- Ag2HgSnTe2S2 (C2): HSE06 + SOC thermopower of the undoped material at room temperature assuming DOS-proportional scattering -956 uV/K, thermopower of the undoped material at 600 K assuming DOS-proportional scattering -497 uV/K, thermopower of the undoped material at 900 K assuming DOS-proportional scattering -325 uV/K
- SrCu2SiS4 (I222): DFT-HSE06 ε_∞ 5.49, index of refraction (n) 2.34, birefringence 0.128, reflectance in the transparent region below the gap 0.162, electronic part of the polarisability (α_el) 23.2 Å³ per formula unit
- dihafnium nitride (P-3m1): DFT-r2SCAN ρ(300 K) 40.0 μΩ cm
- Tl2SnO3 (Pnma), hole transport: HSE06 + SOC highest power factor normalised by the relaxation time at room temperature 17 ×10¹⁰ W/(m K² s), highest power factor normalised by the relaxation time at 600 K 26 ×10¹⁰ W/(m K² s), highest power factor normalised by the relaxation time at 900 K 32 ×10¹⁰ W/(m K² s)
- Ca5YZn6 (Cmmm): DFT-r2SCAN superconducting Tc (mu* = 0.10) 0.86 K, superconducting Tc (mu* = 0.16) 0.19 K
- ZnAlON (Pca21), at 300 K: DFT-r2SCAN cubic-to-harmonic force ratio in percent at classical thermal displacements 15, 100 × τ_4ph⁻¹/τ_total⁻¹ for heat-carrying modes 5, 100 × κ_C/(κ_P + κ_C) 1
- Ca2Bi (I4/mmm), at 600 K: r2SCAN+rVV10 phonon thermal conductivity in the a direction inside one 100 nm grain 1.2 W/(m K), b-axis lattice thermal conductivity of a single 100 nm grain 1.2 W/(m K), intragrain lattice thermal conductivity along c for a grain size of 100 nm 0.81 W/(m K)
- Tb3ONSe2 (C2/m): DFT-r2SCAN (remark: without LO-TO splitting) highest phonon wavenumber at q = 0 (without LO–TO splitting) 616 cm-1
- Rh2O3 (Pbcn): DFT-r2SCAN electron Fröhlich coupling constant 0.161, polaron binding energy E_pol (electron) 8.4 meV, m*_pol (electron) 1.3 m_e, hole Fröhlich parameter α_h 0.222, hole-polaron binding energy E_b 11 meV, effective mass of the hole polaron 2.5 m_e
- Hf2GaN (P63/mmc): DFT-r2SCAN ΔE_f -1.22 eV per atom
- Mg6CdZnO8 (P4/mmm), hole transport: r2SCAN + SOC thermopower at 900 K for a doping level of 1e+18 cm⁻³ 610 uV/K, thermopower at 900 K for a doping level of 1e+19 cm⁻³ 411 uV/K, thermopower at 900 K for a doping level of 1e+20 cm⁻³ 213 uV/K, thermopower at 900 K for a doping level of 1e+21 cm⁻³ 43 uV/K
- Li2PO2N (Cmc21), at 600 K: DFT-r2SCAN cubic-to-harmonic force ratio in percent at classical thermal displacements 21, 100 × τ_4ph⁻¹/τ_total⁻¹ for heat-carrying modes 11, 100 × κ_C/(κ_P + κ_C) 8
- Cu2MgO4 (I41/a), hole transport: r2SCAN + SOC (remark: The undoped crystal's own electrons and holes change the coefficient by 10 μV/K or more up to 10¹⁸ per cm³ at 600 K and up to 10¹⁹ at 900 K, and the second set's often at heavier doping and lower temperature too. Those values, of which some even have their sign reversed, hang on the gap, and on giving electrons and holes the same relaxation time. r2SCAN usually makes a gap too narrow; The holes are so heavy that they may hop rather than move in bands, which the calculation assumes) thermopower at 600 K for a doping level of 1e+18 cm⁻³ 755 uV/K, thermopower at 600 K for a doping level of 1e+19 cm⁻³ 635 uV/K, thermopower at 600 K for a doping level of 1e+20 cm⁻³ 437 uV/K, thermopower at 600 K for a doping level of 1e+21 cm⁻³ 238 uV/K
- VSbSe3 (Pnma), at 600 K: r2SCAN+rVV10 median free path ℓ of the phonons that carry heat 12 nm, median speed of heat-carrying phonons 1.8 km s⁻¹, median relaxation time of heat-carrying phonons 8.1 ps
- sarcopside-type nickel phosphate: r2SCAN+U and HSE06 frequency of the highest polar LO mode 1163 cm-1
- K2H7P3O9 (P-1), electron transport: r2SCAN + SOC thermopower at 900 K for a doping level of 1e+18 cm⁻³ -745 uV/K, thermopower at 900 K for a doping level of 1e+19 cm⁻³ -547 uV/K, thermopower at 900 K for a doping level of 1e+20 cm⁻³ -348 uV/K, thermopower at 900 K for a doping level of 1e+21 cm⁻³ -147 uV/K